Calculated properties

H6Cu3NiO6Cl2 (space group R-3m), neutral Ni interstitial, 36-atom cell | DFT (r2SCAN) | N(E) within ~0.4 eV of EF: 0.116 states/eV per atom | near-EF spin polarization: -99.78 % | total spin moment ms of the cell: 10 μ_B | maximum site-projected spin moment: 1.695 μ_B
NbW2MoTe8 (space group P3m1) | OFR2 | N(E) within ~0.4 eV of EF: 0.321 states/eV per atom
MgLa2FeSe3S3 (space group R3) | rMS-RPBEl | magnetization M: 0.17 μ_B/atom
Sn4Si3Ge5 (space group P3m1), neutral Si on the Sn site (site 4 of 4), 36-atom cell, from the pure elements | DFT (r2SCAN) | formation enthalpy: -0.03 eV
RuPb2 (space group P4_2/mnm) | optB88-vdW | computed band gap: 0.00 eV
MoPt3Pd3 (space group P6_3/m) | DFT (r2SCAN) | average volume per atom: 15.0 Å^3/atom
AuSnSb2 (space group I-42d) | DFT (PBEsol) | average volume per atom: 31.9 Å^3/atom
HfPtCd (space group P2_1/m) | DFT (r2SCAN) | lattice constant a: 4.749 Å | b lattice parameter: 5.688 Å | unit cell dimension c: 4.752 Å | density: 14.53 g/cm3 | avg. NN distance rNN: 2.775 Å | average distance d_avg from Cd to the 12 nearest atoms: 3.047 Å
yuanjiangite (AuSn), Ni substituting for Au, 1 in 16 | DFT (r2SCAN) | substitution energy E_sub: -0.01 eV
CdZnS2 (space group Cm), (010) surface, 7.9 Å film | PBEsol+D3 | computed band gap: 2.18 eV
Pt2B (space group Pnnm), (010)-oriented surface, 11.2 Å film | DFT (r2SCAN) (remark: doubtful) | N(E) within ~0.2 eV of EF: 0.405 states/eV per atom
NiSiO3 (space group C2/c), neutral Ni monovacancy (4-fold site), 40-atom cell, from the pure elements | r2SCAN+rVV10 (remark: doubtful: it includes the strain energy of another functional's geometry) | formation enthalpy: 3.87 eV
NiAgCu3 (space group R3m) | EAM (force field) | lowest ω_opt(Γ) (< 0 if imaginary): 45.60 cm⁻¹
PbO2 (space group Pnma), (100)-oriented surface, 16.3 Å film | PBEsol+D3(BJ) | N(E) within ~0.2 eV of EF: 0.260 states/eV per atom
TiNiCu2 (space group P2_1/m), (010)-oriented surface, 3.8 Å film | r2SCAN+rVV10 | N(E) within ~0.2 eV of EF: 0.624 states/eV per atom
TaSi2 (space group P3212), neutral Si vacancy, 27-atom cell | DFT (r2SCAN) | mean outward NN displacement Δr around the defect: -0.032 Å | maximum atomic displacement in the host lattice: 0.108 Å